Computed values

With scalar-relativistic ωB97M-V, we obtain for an isolated pair of neutral B and Al atoms (lowest electronic state found, relative to the separate atoms) (remark: not checked against measurements) a two-body interaction energy at 0.07 Å separation of 8519.5 eV, a two-body interaction energy at 0.1 Å separation of 5078.7 eV, a two-body interaction energy at 0.125 Å separation of 3568.8 eV, a two-body interaction energy at 0.15 Å separation of 2630.4 eV, a two-body interaction energy at 0.2 Å separation of 1591.6 eV and a two-body interaction energy at 0.25 Å separation of 1068.1 eV.
Calculations on mode I cleavage on (111) in AlRu (space group Pm-3m, No. 221) (cut between atomic planes 0.86 Å apart, with Ru outermost on one side and Al on the other) with r2SCAN (remark: r2SCAN probably overstates the clean faces' magnetism) yield a traction at a rigid opening displacement of 1.05 Å of 31.3 GPa, a traction at a rigid opening displacement of 1.4 Å of 23.8 GPa, a traction at a rigid opening displacement of 1.9 Å of 15.1 GPa, a traction at a rigid opening displacement of 2.6 Å of 7.21 GPa and a traction at a rigid opening displacement of 3.6 Å of 2.01 GPa.
Calculations on an O atom (bonded to 2 In, 1 Ga and 1 Zn; 3.21 Å from the defect) at an O vacancy holding one H (charge -1; as H on metal; the missing O was bonded to 1 In and 2 Ga; nearest metals Ga at 1.8 Å, In at 2.1 Å, Ga at 2.7 Å, In at 3.2 Å and Zn at 3.3 Å) in In-Ga-Zn oxide (amorphous, 2:1:1 metal atomic ratio) with r2SCAN (remark: such values missed their lab check; a learned potential made the glass; it may ionize in a larger cell; metals trap two of the electrons, and in HSE06 such forms are almost never as stable as charge +1; includes a lasting rearrangement of the glass) yield a ¹⁷O QCC (C_Q) of -2.50 MHz and an electric field gradient asymmetry parameter of 0.15.
With r2SCAN, we obtain for the Σ37 (750)[001] symmetric tilt grain boundary in fcc Rh (remark: this method missed its lab check) a GB energy of 1.502 J m-2 and an areal excess volume of 0.30 Å.
With HSE06, we obtain for N≡Si3 in place of •Si≡Si3 near the (001) Si/Al2O3 interface (0.6 Å into the Si from interface 2, the lower (001) face of Si against Al2O3) (remark: one site in one model; not checked against measurements) a passivation reaction energy (negative if exothermic) exchanging atoms with N2 molecules and Si (Fermi level at mid-gap of Si) of -0.91 eV.
With B2GP-PLYP-D3(BJ)//ωB97X-D3(BJ), we obtain for gaseous ZnMe(SH) (name: methyl(sulfanyl)zinc) (remark: not checked against measurements) a vertical ionisation energy (VIE) of 9.41 eV, an adiabatic IP of 9.25 eV, an EA_adiab of 0.00 eV and a vertical detachment energy of the anion of 0.87 eV.
With rev-vdW-DF2, we obtain for TiF4 adsorbed on C49 TiSi2(021) with Si termination (a < c < b setting) a zero-point energy change on adsorption (ΔZPE) of 0.01 eV, a q_ads (Bader) of -0.16 e, a work-function difference between the surface with and without the adsorbate, one adsorbate per 1.36 nm² of 0.35 eV and a highest harmonic wavenumber of the adsorbate of 741 cm-1.
With PBEsol + Boltzmann transport with a constant mean free path, we obtain for B2Ir5Mg2Zn (space group P4/mbm, No. 127) (r2SCAN structure) (remark: the same calculation in r2SCAN missed its lab check; so anisotropic that a polycrystal's value can lie far from the mean) a nH(295 K) from the magnitude of the mean Hall coefficient of 4.33 ×10²² cm⁻³ and a ratio of Hall mobility to mean free path (in nm) at 295 K of 1.17 cm2/V·s.
Calculations on bond scission in SiCl3F* yielding SiCl2F* + Cl* on hexagonal MoSi2(10-11) terminated by Si atoms with harmonic transition-state theory on optB88-vdW//rev-vdW-DF2 (remark: the same calculation in rev-vdW-DF2 missed its lab check on barriers) yield a log₁₀ of the forward rate constant kf (s⁻¹) at 200 °C of 3.1, a log₁₀ of the forward rate constant kf (s⁻¹) at 300 °C of 4.7, a log₁₀ of the forward rate constant kf (s⁻¹) at 400 °C of 5.8, a log10 kb (s⁻¹ per site, unit coverages) at 300 °C of -1.6 and a log10 of the reaction probability per gas-surface collision at 300 °C of -7.3.
With scalar-relativistic PBE0, we obtain for a pair of neutral K and Rb atoms in vacuum (lowest electronic state found, head-on collision, by centre-of-mass energy) (remark: not checked against measurements) a r_min at 1 eV of 2.560 Å, a r_min at 3 eV of 2.198 Å, a r_min at 10 eV of 1.812 Å, a r_min at 30 eV of 1.466 Å, a r_min at 100 eV of 1.098 Å and a r_min at 300 eV of 0.811 Å.
With HSE06, we obtain for interstitial As in C (space group Fd-3m) (remark: a lower state may be missing; a further charge may be stable; this method missed its lab check) a lowest value of q among the stable charge states of 0.00 e.
Calculations on a 2-atom Ag cluster on the bare, p(2×2)-reconstructed Ge(100) surface with buckled dimers (lowest form found, unreacted with the surface) with HSE06+D3(BJ)//r2SCAN+rVV10 (remark: the same calculation in r2SCAN+rVV10 missed its lab check) yield a per-atom atomisation energy of the adsorbed cluster into gas-phase atoms, leaving the clean slab of 2.37 eV.
With RPBE + harmonic transition-state theory on rescaled rev-vdW-DF2 geometries and vibrations, we obtain for outward O diffusion at Al3Ti(110) (Al-terminated) (1.4 O atoms/nm², from its most stable site 2.15 to 5 Å deep to that up to 2.15 Å deep) (remark: not checked against measurements) a log10 k (k in s⁻¹) at 200 °C of 10.8, a log10 k (k in s⁻¹) at 300 °C of 11.1 and a log10 k (k in s⁻¹) at 400 °C of 11.3.
With transition-state theory on rev-vdW-DF2//r2SCAN+rVV10 (no better than guessing on published processes), we obtain for the initial uptake of bis(ethylcyclopentadienyl)ruthenium after the inhibitor butylphosphonic acid (100 Pa; a layer with a one-molecule gap in each cell wherever it stays) on bare Ru(0001) versus AlN(0001), with NH2 on three in four of the top Al atoms and NH3 on the rest (precursor at 10 Pa) (remark: this method missed its lab check on sticking probabilities; first steps on ideal surfaces, not a film's selectivity; this approach missed its lab check on selectivity; uptake on AlN may be too low; uptake on Ru(0001) is rough) a log10 of the uptake rate ratio of Ru(0001) to AlN at 150 °C of 14.7 and a log10 of the uptake rate ratio of Ru(0001) to AlN at 250 °C of 11.7.
Calculations on Mo(CO)6 adspecies on the Si termination of Mo3Si(110) with detailed balance with unit sticking on r2SCAN+rVV10//rev-vdW-DF2 (remark: the same calculation in rev-vdW-DF2 missed its lab check on binding energies) yield a log10 of the thermal desorption rate constant k_des in s⁻¹ at 200 °C of 11.7, a log10 of the thermal desorption rate constant k_des in s⁻¹ at 300 °C of 12.5 and a log10 of the thermal desorption rate constant k_des in s⁻¹ at 400 °C of 13.0.
Calculations on C2H2* → 2 CH* on C-precovered Ir(111) (3.9 C/nm²) (1.03 nm² cell) with harmonic transition-state theory on optB88-vdW//rev-vdW-DF2 (remark: the same calculation in rev-vdW-DF2 missed its lab check on clean surfaces' barriers; the search may have missed a lower arrangement of the layer; the barrier may be far too high, as the top wasn't joined to the reactant; no saddle, as the path falls straight to the products) yield a log₁₀ of the forward rate constant kf (s⁻¹) at 200 °C of 3.9, a log₁₀ of the forward rate constant kf (s⁻¹) at 300 °C of 5.5, a log₁₀ of the forward rate constant kf (s⁻¹) at 400 °C of 6.6 and a log10 kb (s⁻¹ per site, unit coverages) at 300 °C of 3.4.